Calculations on a full inhibitor layer of phenol (bound by phenol + OH* → C6H5O* + H2O) on a-SiO2 (4.1 OH/nm²) (1.45 nm² supercell, coverage of 4.1 molecules/nm²) with optB88-vdW//r²SCAN+rVV10 (remark: r2SCAN+rVV10 missed its lab check on layers' densities and losses; one patch of a glass that a learned potential made; the slab has a lower form; this layer may not form) yield an average ΔE of reaction per molecule of -0.25 eV and a ΔE_rxn for re-adsorbing the most weakly bound molecule of 0.06 eV.
With rev-vdW-DF2, we obtain for Zn_Ni in FM Ni(111) (site depth 4.0 Å) (remark: this method missed its lab check on pure metals) a Zn_Ni defect formation energy (μ_Zn from solid Zn, μ_Ni from ferromagnetic bulk Ni) of -0.39 eV.
Calculations on the gas-phase reaction Mo(CO)5 + Si(OH)2(OSiH3)2 → MoH(OSi(OH)(OSiH3)2)(CO)5 (second reactant: a molecular model of a geminal silanol; surface modeled: silica) with ωB97X-D3(BJ) yield a ΔrS(298 K, 1 bar) of -194.6 J/(mol K) and a reaction zero-point energy change ΔE_ZPE of -4.4 kJ mol⁻¹.
With binary-encounter-Bethe (BEB) theory on Hartree-Fock orbitals with an ωB97M-V threshold, we obtain for gaseous CF3OCF3 (name: bis(trifluoromethyl) ether) (remark: not checked against measurements) an ionization rate constant Kiz for Maxwellian electrons at Te = 2 eV of 8e-18 m³/s, an ionization rate constant Kiz for Maxwellian electrons at Te = 3 eV of 1.7e-16 m³/s, an ionization rate constant Kiz for Maxwellian electrons at Te = 5 eV of 2.6e-15 m³/s and an ionization rate constant Kiz for Maxwellian electrons at Te = 10 eV of 2.7e-14 m³/s.